- Ca2PdZn2 intermetallic (C2/c): DFT-r2SCAN formation energy from the elements -0.46 eV/atom
- TiNb2 intermetallic (I4/mmm): DFT-r2SCAN σ_abs/V for a small spherical nanoparticle in water at λ = 400–700 nm 15 μm²/μm³, σ_abs/V for a small spherical nanoparticle in water at λ = 700–1350 nm 3.6 μm²/μm³
- MnFeP4O12 (C2/c): r2SCAN+U bulk-to-shear modulus ratio 1.92, longitudinal elastic wave velocity (v_l) 5.76 km/s, shear wave velocity 3.19 km/s, average elastic wave velocity v_m 3.56 km/s, θ_Debye 458 K, κ_min 1.3 W/m·K
- spinel Y2MgS4: DFT-r2SCAN mean Bader basin volume V_Bader of Y 14.3 Å3, mean Bader basin volume V_Bader of Mg 6.9 Å3, mean Bader basin volume V_Bader of S 34.4 Å3